Within HISS, substitutional cobalt on the nickel site in Ni2Ba3O6 (I4/mmm) (1 out of 8) is found to have a total spin moment per cell of 13 μB and a largest atomic spin magnetic moment of 3.258 μB.
Within HSE06, neutral gallium on the phosphorus site (site 2 of 5) in Ga4In3P5As2 (Cm) (pure-element reservoirs, 42-atom supercell) (remark: doubtful: it includes the strain energy of another functional's geometry) is found to have a formation energy of 2.8 eV.
The (010) surface of Ag2Y3Si4 (C2/m) (6.3 Å slab) was studied in LDA (remark: doubtful: it includes the strain energy of another functional's geometry), where its γ_surf equals 1.5 J/m^2.
Within HSE06, substitutional sulfur on the oxygen site (3-fold site) in Nb2Ti2SrO6 (Cmmm) (1 out of 18) (remark: doubtful: it includes the strain energy of another functional's geometry) is found to have a substitutional energy of 3.0 eV.
The (100) surface of PdV4 (Fmmm) (10.7 Å slab) was studied in HSEsol, where its E_vac − EF equals 3.9 eV.
Within rev-vdW-DF2, ZrHf2S3Se3 (R3) is found to have a hole conductivity effective mass (directional harmonic mean) of 0.287 m₀.
The (110) surface of Co2NiCu2 (I4mm) (3.5 Å film) was studied in PBEsol, where its γ_surf equals 2.3 J/m^2.
Within r²SCAN, neutral iron on the hafnium site in Co4FeHf (F-43m) (supercell size: 24 atoms) is found to have an average DOS within approximately ±0.4 eV of the Fermi level of 0.910 states/eV per atom, a spin polarization near the Fermi level of -60.79 %, a total spin moment per cell of 39.45 μB and a largest atomic spin magnetic moment of 3.127 μB.
Substitutional lead on the indium site (next to 1 As and 3 P) in GaIn2P2As (Cm) (1 out of 12) was studied in PBEsol, where its substitutional energy equals 1.4 eV.
The (010) surface of Y3Cu4Zn2 (C2/m) (6.4 Å film) was studied in HSE06, where its average DOS within approximately ±0.2 eV of the Fermi level equals 0.476 states/eV per atom.
Within HSE06, the (100) surface of Mn4GaAl5 (C2/m) (17.7 Å film) is found to have a magnetization M of 1.4 μB/atom.
Within r2SCAN+SOC, substitutional gold on the vanadium site in CV2 (P-3m1) (1 out of 18) is found to have an average DOS within approximately ±0.4 eV of the Fermi level of 0.514 states/eV per atom.
Ga substituting for Ca (6-fold site) in Ca5Ir3O12 (P-62m) (1 in 10) was studied in BLYP (remark: doubtful: it includes the strain energy of another functional's geometry), where its substitutional energy equals 4.8 eV.
Within r²SCAN, the (100) surface of MnMgGe (P4/nmm) (9.6 Å slab) (remark: doubtful) is found to have an E_vac − EF of 4.1 eV.
Within HISS, the (101) surface of Cu2CoBr4 (I-42m) (4.9 Å film) is found to have a calculated E_gap of 3.8 eV.
Within r2SCAN+rVV10, neutral silicon on the gallium site (4-fold site) in Ga3Pd4La2Si (C222) (pure-element reservoirs, 30-atom supercell) is found to have a formation energy of -0.1 eV.